Computed values

When Ac₂GeCl₂ (#164) is calculated with r2SCAN+rVV10 shifted to the HSE06 gap, the n⊥c (λ = 589 nm) is 2.66 and the n (E ∥ c, λ = 589 nm) is 3.25.
When SrCaAg2F6 (P21/c) is calculated with r2SCAN shifted to the HSE06 gap, the refractive index at 589 nm normal to the ab plane is 1.56, the refractive index along the b axis at 589 nm is 1.57 and the refractive index n along [100] at λ = 589 nm is 1.57.
When SrScO(BO3) (Pnma) is calculated with r2SCAN shifted to the HSE06 gap, the refractive index n along [100] at λ = 589 nm is 1.81, the refractive index along the b axis at 589 nm is 1.79 and the n (E ∥ c, λ = 589 nm) is 1.78.
When MgK₂HF₃ (#71) is calculated with r2SCAN shifted to the HSE06 gap, the refractive index n along [100] at λ = 589 nm is 1.47, the refractive index along the b axis at 589 nm is 1.46 and the n (E ∥ c, λ = 589 nm) is 1.46.
We ran r2SCAN shifted to the HSE06 gap on BaPbO3 (Imma) and found that its refractive index n along [100] at λ = 589 nm is 2.31, its refractive index along the b axis at 589 nm is 2.35 and its n (E ∥ c, λ = 589 nm) is 2.38.
When TlLi₂SbBr₆ (#148) is calculated with r2SCAN+rVV10 shifted to the HSE06 gap, the n⊥c (λ = 589 nm) is 2.25 and the n (E ∥ c, λ = 589 nm) is 2.28.
When BePbGeO₄ (#8) is calculated with r2SCAN shifted to the HSE06 gap + SOC, the refractive index n along [100] at λ = 589 nm is 1.96, the refractive index at 589 nm normal to the ab plane is 1.99 and the refractive index along the b axis at 589 nm is 2.01.
We ran r2SCAN+rVV10 shifted to the HSE06 gap on C₁₂H₁₀Cl₂N₂O₆ (#2) and found that its principal index of refraction at λ = 589 nm with vibration direction 27° from c is 1.55, its refractive index at 589 nm in a direction 16° from the b axis is 1.93 and its refractive index for 589 nm light polarised at an angle of 29° to the a-axis is 2.03.